First-principles data

When Cu2Te (dicopper telluride) (space group C2/m, no. 12) is calculated with r2SCAN+rVV10, the volume is 18.7 Å³ per atom.
We ran GGA-PBEsol on Zr2N (space group P4_2/mnm, no. 136) and found that its volume is 15.7 Å³ per atom.
We ran r²SCAN on TiVC (space group I-42d) and found that its volume is 12.0 Å³ per atom.
We ran r²SCAN on Cu2Zn (space group P-3m1, no. 164) and found that its volume is 12.2 Å³ per atom.
We ran r²SCAN on MgAl2Te4 (space group I-4, no. 82) and found that its volume is 32.9 Å³ per atom.
We ran r²SCAN on Sc5Ge4 (space group Pnma, no. 62) and found that its volume is 19.8 Å³ per atom.
We ran r²SCAN on Sc9Al3O2 (space group P-3m1) and found that its volume is 18.3 Å³ per atom.
We ran r2SCAN+rVV10 on ScMo2O6 (space group P2_1/c, no. 14) and found that its volume is 11.3 Å³ per atom.